ferroelectric Pca2_1 Hf0.5Zr0.5O2(001) film sandwiched between Ti-terminated TiN(111) electrodes under short-circuit conditions, 8 cation planes thick, ordered alloy, rock-salt TiN strained to fit the film, abrupt single-domain model, polarization counted from cubic fluorite, with Nb in place of all the outermost cations and 1/2 O added for each outermost cation at its top interface, polarized away from the top interface / r²SCAN+rVV10 (remark: not checked against measurements; the film became distorted at an interface) / out-of-plane polarization in the film's middle as a share of the bulk's: 77 %
monoclinic Ga2O3, Si_Ga–N_O, charge 0, at a 4-fold site of O and a 4-fold site of Ga, Cs symmetry, local vibrational mode: the highest of 4, shared by the defect's N and Si / RPBE at r²SCAN's lattice (remark: its lab check passed, but had no case like this) / harmonic wavenumber: 928 cm-1
decomposition of chemisorbed or physisorbed CH3CH2CH2 to surface-bound CH3CH2CH and H on Si/Ti-terminated Ti5Si3(0001) / rev-vdW-DF2 (remark: not checked against measurements; the program warned about an electronic state) / reaction energy (each species adsorbed separately): -0.74 eV
bare RuO2(110), ordered monolayer of the amine C6H7N (R-NH2 → RNH2*, R = phenyl), 2.55 molecules per nm², 1 per cell / r²SCAN+rVV10 on rev-vdW-DF2 geometries (remark: not checked against measurements; r2SCAN+rVV10's magnetism here may be an artefact) / work function of the uncoated surface: 5.61 eV
NbC (space group Fm-3m), Hf migration by the vacancy mechanism, on Nb's site, paired with a vacancy of Nb / RPBE on r²SCAN geometries (remark: the same calculation in r2SCAN missed its lab check; the ideal crystal is unstable in this method) / activation energy of diffusion at a fixed vacancy concentration: 5.04 eV
elementary step acac* → CH3CCHC(CH3)O* + O* on CoSi2(110) terminated by both Co and Si, acac: acetylacetonate / rev-vdW-DF2 (remark: this method missed its lab check) / activation barrier from the adsorbed reactant: 0.56 eV
SiF4 adsorbed on bare monoclinic HfO2(001), coverage 0.95 per nm², intact / rev-vdW-DF2//r²SCAN+rVV10 (remark: not checked against measurements; the surface is metastable, as it has a lower form; at best metastable, as a reacted form is lower in r2SCAN+rVV10; a bond of the surface opens) / adsorption energy (negative if bound): -2.02 eV
the reaction RuCl2(CO)3* → RuCl2(CO)2* + CO* on Ru(0001) precovered with 15.7 Zn per nm², 1.02 nm² cell / harmonic transition-state theory on rev-vdW-DF2 (remark: this method missed its lab check on clean surfaces' barriers; it may split as it lands; may be too fast, as any rise to the separated fragments isn't counted) / log10 of the forward rate constant in s⁻¹ (200 °C): 1.2 / log10 of the forward rate constant in s⁻¹ (300 °C): 3.3 / log10 of the forward rate constant in s⁻¹ (400 °C): 4.8
Si2N2O (space group #36), N_O–F_O, charge +1, spin 1/2, about Cs symmetry, nucleus: Si with 1 O at 1.62 Å and 3 N at 1.71 to 1.74 Å, 4.18 Å from the atom with the most spin, mean of 2 alike / r²SCAN on HSE06 geometries / net spin on the atom (in its Voronoi cell): 0.003 electrons
clean rutile TiO2 (110) surface, ordered monolayer of the phosphonic acid C4H11O3P (R-PO(OH)2 → RPO3H* + H*, R = butyl, H* on a surface anion) / BEEF-vdW on rev-vdW-DF2 geometries (remark: not checked against measurements; sensitive to the slab's thickness; a small difference, which magnifies errors; at one density or more, protons moved, so the layer isn't quite the equation's product) / reaction energy per added molecule (on going from 2.61 to 3.49 per nm², negative if favourable): -1.4 eV
4H-SiC (space group P63mc), Ga on Si's site next to interstitial C, 4H polytype, charge 0, spin 1/2, on the quasi-cubic site of Si, about Cs symmetry, nucleus: C with 3 Si at 1.85 to 1.86 Å and 1 Ga at 1.96 Å, 2.86 Å from the atom with the most spin, mean of 2 alike / HSE06 / isotropic ¹³C hyperfine coupling a: 8.27 MHz / axial ¹³C hyperfine coupling b (A∥ = a + 2b): 1.16 MHz / net spin on the atom (in its Voronoi cell): 0.009 electrons / net s spin on the atom (in its PAW sphere): 0.001 electrons / net p spin on the atom (in its PAW sphere): 0.004 electrons
Ni3Al (space group Pm-3m), He migration by the interstitial mechanism, under 1 bar of He, as if the solution stayed dilute and no compound formed / r²SCAN + harmonic transition-state theory (remark: not checked against measurements; run without spin, though r2SCAN would give the crystal moments) / log10 of the permeability in atoms/(m s) (100 °C): -51.0 / log10 of the permeability in atoms/(m s) (400 °C): -20.6 / log10 of the permeability in atoms/(m s) (800 °C): -6.4
the reaction Cu(acac)2* → Cu(CH3C(O)CHC(CH2)O)(acac)* + H* on Al-terminated θ-CuAl2(001), acac: acetylacetonate / RPBE//rev-vdW-DF2 (remark: this method puts whole depositions too far uphill; the surface itself rearranges; a bond is so stretched that an adsorbate may be little more than its pieces) / reaction energy (each species adsorbed separately): -0.37 eV
clean Rh(100) surface after uptake of 20.9 H atoms/nm², removal of one surface atom as Rh(g), in-plane supercell area: 1.15 nm2 / RPBE//r²SCAN+rVV10 (remark: not checked against measurements; an upper bound; r2SCAN+rVV10's magnetism here may be an artefact) / removal energy (at the easiest site found, with any ligands taken from the surface): 6.40 eV
a single Au adatom on monolayer 1T-PtSe2 / rev-vdW-DF2 (remark: the same calculation in r2SCAN+rVV10 missed its lab check on metal adatoms) / adsorption energy from the free atom (negative if bound): -1.469 eV
protolytic elimination of HF from InHF2 + H2 to form InH2F in the gas phase / ωB97X-D3(BJ) / activation entropy at 298 K and 1 bar (from separated reactants, singlet path): -109.0 J/(mol K) / zero-point contribution to the activation enthalpy (from separated reactants, singlet path): 9.2 kJ/mol
NiSi (space group Pnma), C migration by the interstitial mechanism, in the slowest direction, along [010] / r²SCAN+rVV10 + harmonic transition-state theory on rescaled r²SCAN geometries and vibrations (remark: not checked against measurements; one hop wasn't confirmed by a DFT saddle, so a barrier may be higher; reaching this path from the most stable site may cost more) / log10 of the diffusivity in m²/s (100 °C): -21.3 / log10 of the diffusivity in m²/s (400 °C): -14.6 / log10 of the diffusivity in m²/s (800 °C): -11.5 / activation energy of diffusion (Arrhenius slope at 400 °C): 1.12 eV / log10 of the diffusion prefactor D0 in m²/s (400 °C): -6.2
α-Al2O3 (space group #167), Mg_Al–La_Al, q = -1 / r2SCAN / Bader charge of O (one atom 2.7 Å from the defect's centre, the higher in value of 2 sorts there): -1.58 e / Bader charge of O (mean over 2 atoms 2.9 Å from the defect's centre): -1.64 e / Bader charge of O (one atom 3.4 Å from the defect's centre, the lower in value of 2 sorts there): -1.66 e / Bader charge of O (one atom 3.4 Å from the defect's centre, the higher in value of 2 sorts there): -1.58 e / Bader charge of O (one atom 3.5 Å from the defect's centre): -1.63 e / Bader charge of O (one atom 4.0 Å from the defect's centre): -1.63 e
Nb-Al compound NbAl3 (space group #139), vacancy-assisted Ca migration, substitutional on the Al site, paired with V_Al / optB86b-vdW on r²SCAN geometries (remark: not checked against measurements; activation energies built on it missed their lab check) / migration barrier (within the (001) plane): 1.33 eV / upper bound on the migration barrier (in all three dimensions): 1.92 eV / top of the highest hop in which the guest moves (above the lowest guest-vacancy pair): 1.33 eV
formation of [In(C2H3O2)3(H2O)3] from [In(C2H3O2)2(H2O)4]⁺ and C2H3O2⁻ in aqueous solution with loss of H2O, ligand, in any protonation state: acetate / r²SCAN-D4/SMD//B3LYP-D4 with 12 explicit outer waters (remark: the same calculation in ωB97M-V/SMD missed its lab check; the method's mean absolute error on like measurements is 2.9 log units) / log10 of the binding constant at 25 °C: 3.3
single Rh atom adsorbed at an A-type, square-microfaceted step of Ag(111) / transition-state theory on r²SCAN+rVV10 (remark: this method missed its lab check on barriers; the adatom is metastable, as it's lower once it enters or rearranges the surface; the prefactor is assumed, and may be tenfold off) / rate per path of descending the step by exchange (25 °C): 1.8e+10 s⁻¹ / rate per path of descending the step by exchange (100 °C): 4.2e+10 s⁻¹
reaction Hf(N(CH3)2)(NH2)(Cp)* → Hf(N(CH3)2)(Cp)* + NH2* on Hf/N-terminated HfN(100) / rev-vdW-DF2 (remark: this method puts whole depositions too far uphill) / reaction energy (each species adsorbed separately): 0.52 eV
amorphous InGaZnO_x (In/Ga/Zn molar ratio 1/1/2), Zn atom (bonded to 4 O at 1.94 to 2.03 Å), no defects, quench #7 / HSE06 on r²SCAN geometries (remark: such values missed their lab check; a learned potential made the glass) / quadrupole coupling C_Q of ⁶⁷Zn: 10.1 MHz
wurtzite AlN (space group #186), O_N–O_N, charge +1, spin 1/2, about Cs symmetry, nucleus: Al with 3 N at 1.88 to 1.91 Å and 1 O at 1.98 Å, 2.96 Å from the atom with the most spin, mean of 2 alike / DD-PBE0 on HSE06 geometries (remark: this charge is never the stable one) / quadrupole coupling eQVzz/h of ²⁷Al: 10.7 MHz / net spin on the atom (in its Voronoi cell): 0.108 electrons
perovskite KNbO3, (110) film at -2% biaxial strain, space group Amm2, pseudocubic axes a ≤ b / LDA (remark: not checked against measurements) / lattice constant a: 3.961 Å / lattice constant b: 3.961 Å / lattice constant c: 3.885 Å / volume per formula unit: 60.91 Å³ / mean bond angle at the anions that join octahedra: 172.7 degrees / largest deviation of a cell angle from 90°: 2.2 degrees
indium nitride InN (space group #186), wurtzite, (0001)[1-100] shear, all other stress components relaxed / r2SCAN / distance between the In-N neighbours that the load stretches most (at 0% shear strain): 2.171 Å / distance between the In-N neighbours that the load stretches most (at 1.4% shear strain): 2.171 Å / distance between the In-N neighbours that the load stretches most (at 3.5% shear strain): 2.171 Å / distance between the In-N neighbours that the load stretches most (at 7% shear strain): 2.173 Å / distance between the In-N neighbours that the load stretches most (at 10.5% shear strain): 2.176 Å / distance between the In-N neighbours that the load stretches most (at 14% shear strain): 2.181 Å
substitutional Rh on one Si site 1.9 Å below the Si-terminated TaSi2(10-12) surface / RPBE on rescaled rev-vdW-DF2 geometries (remark: the same calculation in rev-vdW-DF2 missed its lab check on pure metals) / substitution energy (Rh taken from solid Rh, Si returned to solid Si): 0.67 eV / segregation energy (from the like site 4.2 Å deep, negative if this site is favored): -0.39 eV
ruthenium silicide RuSi (space group #221), vacancy-assisted Ir migration, Si-site species + V_Si pair, chemical-potential range cut off by elemental precipitation or spontaneous vacancies, stability against other compounds not imposed / RPBE on r²SCAN geometries (remark: the same calculation in r2SCAN missed its lab check; an upper bound; diffusion in real samples may be far faster) / activation energy of diffusion with equilibrium vacancies (Ru-rich): 1.52 eV / activation energy of diffusion with equilibrium vacancies (Si-rich): 1.99 eV
the reaction Mo((CH3)3CN)2Cl2* → Mo(CH3C(CH2)(CH3)N)((CH3)3CN)Cl2* + H* on Mo(110) precovered with 14.3 Zn per nm², 1.75 nm² cell / harmonic transition-state theory on optB88-vdW//rev-vdW-DF2 (remark: the same calculation in rev-vdW-DF2 missed its lab check on clean surfaces' barriers; may be too fast, as any rise to the separated fragments isn't counted) / log10 of the reaction probability per collision from the gas (300 °C): -7.2
gaseous TiPhCl3, name: trichloro(phenyl)titanium / G0W0@ωB97X-D3(BJ)//ωB97X-D3(BJ) (remark: not checked against measurements) / binding energy of occupied level 19 (counted from the highest, with levels of like energy grouped): 26.7 eV
gaseous TiCl2(NH2)2, name: diamidodichlorotitanium / binary-encounter-Bethe (BEB) theory on G0W0 levels//ωB97X-D3(BJ) (remark: not checked against measurements) / total electron-impact ionization cross section at 100 eV: 15.8 Å² / total electron-impact ionization cross section at 200 eV: 12.5 Å² / total electron-impact ionization cross section at 500 eV: 7.34 Å² / total electron-impact ionization cross section at 1000 eV: 4.45 Å²
unmodified copper (100), ordered monolayer of the amine C6H7N (R-NH2 → RNH2*, R = phenyl), areal density 3.94 nm⁻², 2-molecule supercell / optB88-vdW on rev-vdW-DF2 geometries (remark: this kind of calculation missed its lab check; such changes were mostly too negative; noisy by about 0.05 eV; not every molecule is bonded to the surface) / change in work function on coating: -1.13 eV